Calculated properties

crystal & symmetry & case & functional & remark & result \\
\hline
hydroxylated (-111) surface of monoclinic HfO2 with 2.3 terminal and 2.3 bridging OH groups per nm² & - & surface Hf atom (bonded to 6 O, and to O of the adsorbate; 1.8 Å below the adsorbate-free surface's top heavy atom; one of 2 alike) beside reacted acetylacetone (enol) (split into C5H7O2 (on Hf) and H (on O)), θ = 0.76 nm⁻² & r²SCAN ΔSCF on r²SCAN+rVV10 geometries & its lab check passed, but had no case like this; other products may be lower; less sure for a transition metal in a compound & Hf 4f7/2 core-level shift with respect to the substrate line 0.12 eV; Hf 4f7/2 initial-state shift vs. the substrate line 0.07 eV; final-state (screening) contribution to the Hf 4f7/2 binding energy shift from the substrate line 0.05 eV \\
P21/c monoclinic phase of HfO2 with Ba dopants at 6.25% of cation sites and charge-neutralizing O vacancies at 3.12% of sites & - & fully relaxed, single Hf30Ba2O62 SQS & r²SCAN+rVV10 & - & average AIM (Bader) charge of Ba 1.54 e; average AIM (Bader) charge of Hf 2.71 e; average AIM (Bader) charge of O -1.36 e \\
HfN & Fm-3m, cubic & substitutional Ag impurity at the Hf site (AgHf) & DFT-r2SCAN & not checked against measurements & heat of solution of silver (references: bulk Ag and bulk Hf) 4.27 eV \\
one H2 molecule on free-standing graphene with a six-atom hole (one ring) whose 6 rim atoms are replaced by N & - & dissociated and chemisorbed & r²SCAN+rVV10 & one such state, which may not be the lowest & centre-of-mass distance to the sheet's mid-plane 0.00 Å; lateral dist. from CoM to defect center 1.54 Å; Bader charge of the molecule's atoms together 1.02 e; minimum molecule–sheet distance d(H_mol–N_sheet) 1.01 Å; H-H distance between the molecule's formerly bonded atoms 2.085 Å; maximum atomic displacement Δr_max within the membrane 0.08 Å \\
gaseous CoCp(NH3)⁻ & - & in loosely held pieces, anion of: ammine(cyclopentadienyl)cobalt & ωB97M-V//ωB97X-D3(BJ) & a structure keeps a stray imaginary mode; the ion is at best metastable & GS spin multiplicity 4 \\
dysprosium-doped HfO2 in the polar Pca2_1 phase, Dy on 12.5% of cation sites with compensating V_O on 3.12% of O sites & - & no applied stress, one quasirandom Hf28Dy4O62 supercell, single-domain homogeneous reversal by way of the T phase (P4_2/nmc) & DFT-PBEsol & not checked against measurements & switching barrier Eb 38.0 meV per formula unit; energy of the switched state relative to the initial state, with the dopant sites unchanged 34.1 meV per formula unit; spontaneous polarisation along c, taken as half the switched charge 37.9 μC cm⁻² \\
rutile TiO2 with 1 Sr for Ti and 2 F for O in 16 formula units & - & lowest arrangement found, stress-free, space group P1, the ideal rutile cell's axes a ≤ b & DFT (LDA) & the same calculation in r2SCAN+rVV10 missed its lab check; the rutile cell can't hold a distortion that may lower it; the cell is polar, so this may be a frozen ferroelectric's response; undoped rutile TiO2 comes out much too soft & soft-mode wavenumber along a 49 cm⁻¹; b-axis soft-mode frequency 49 cm⁻¹; soft-mode frequency ωs in the c direction 66 cm⁻¹; soft-mode fraction of the ionic dielectric constant along a 0.42; Δε_soft/ε_ion along b 0.41; soft-mode fraction of the ionic dielectric constant along c 0.45 \\
the gas-phase protolysis Al(CH3)3 + (CH3)3CNH2 → Al((CH3)3CNH)(CH3)2 + CH4 & - & - & PBE0-D3(BJ)//ωB97X-D3(BJ) & the same calculation in ωB97M-V missed its lab check on activation energies & enthalpy of the singlet transition state relative to the separated reactants at 298 K 0.7 kJ mol⁻¹ \\
polar orthorhombic (Pca21) Hf0.5Zr0.5O2 with Ge on 6.25% of the cation sites & - & stress-free cell, one SQS of composition Hf15Zr15Ge2O64, uniform +P to -P reversal, polar ↔ spacer layers & r²SCAN+rVV10 & another path to the same state is lower & volume per cation at the transition state 35.29 Å³; calculated energy gap (at the transition state) 4.70 eV \\
near-interface carbon interstitial in SiO2/4H-SiC(1-100) & - & 5.7 Å into the amorphous SiO2 from interface 1, bonded to 1 O + 1 Si at charge +2, bonded to 1 O + 2 Si at charge -2, Fermi level at the VBM of 4H-SiC, against graphite & DFT-HSE06 & one site in one model; includes a wider rearrangement of the stack; the defect moves or rebonds away from this site; not checked against measurements & formation energy, charge state -2 12.01 eV \\
reaction POI2(g) + e⁻ → PI2⁺(g) + O(g) + 2e⁻ & - & - & PBE0-D3(BJ)//ωB97X-D3(BJ) & not checked against measurements & thermochemical reaction threshold ΔE(0 K) 12.96 eV \\
amorphous Si36N22C28H54 (SiCN:H, [H] = 39 at.%) & - & reaction Si-CH3 + HF → Si-F + CH4 of one molecule with one Si-CH3 bond, at one representative 1.87 Å Si–C bond, attacked Si coordinated by 1 H and 3 C, leaving C by 3 H and 1 Si at 105°, 113° and 114° to that bond & PBE0-D3(BJ) on r²SCAN+rVV10 geometries & the same calculation in r2SCAN+rVV10 missed its lab check on reaction energies; the glass is a bond-switching model & reaction energy ΔE (from the isolated molecule and bare glass, byproduct released as gas, negative if favorable) -1.46 eV \\
a single Ag adatom on Pt(111) & - & - & r²SCAN+rVV10 & this method missed its lab check on metal adatoms; the program warned about an electronic state & adsorption energy relative to the free atom (negative = bound) -3.063 eV \\
pristine ruthenium (0001) substrate & - & O atom (bonded to C, and to Ru of the surface; one of 3 alike) of intact adsorbed tricarbonyl(2,3-dimethylbutadiene)ruthenium, θ = 0.99 nm⁻² & r²SCAN+rVV10 & at best metastable, as a reacted form is lower & length of the O–C bond 1.25 Å; O–Ru bond length to the surface 2.13 Å; vertical position with respect to the top non-H surface atom prior to adsorption 2.1 Å \\
Si dangling-bond defect of the Si_2O≡Si type near the interface of HfO2 on Si(001) & - & 0.6 Å into the Si from interface 2, the lower (001) face of Si against HfO2, total charge 0, reaction: Si-H → H in one of that atom's back bonds & RPBE + transition-state theory with a kT/h prefactor & one path at one site in one model; the same calculation in HSE06 missed its lab check & lg(kf/s⁻¹), ZPE-corrected, at 125 °C -10.1; lg(kf/s⁻¹), ZPE-corrected, at 400 °C -0.5 \\
zinc-blende GaAs & F-43m & C on Ga's site, neutral, 1 unpaired electron, 1e20 defects/cm³ & HSE06 (partly with r²SCAN force constants) + T-matrix and Boltzmann transport & the same calculation in r2SCAN missed its lab check; leaves out scattering by the defect's spin or reorientation; the change in the bonds probably reaches beyond the atoms calculated; from a small supercell, whose images affect the defect strongly & average phonon-defect scattering rate at 0.5 THz 0.047 ns⁻¹; average phonon-defect scattering rate at 1 THz 0.89 ns⁻¹; average phonon-defect scattering rate at 1.5 THz 6.5 ns⁻¹; average phonon-defect scattering rate at 2 THz 30 ns⁻¹; average phonon-defect scattering rate at 3 THz 64 ns⁻¹; average phonon-defect scattering rate at 4 THz 32 ns⁻¹ \\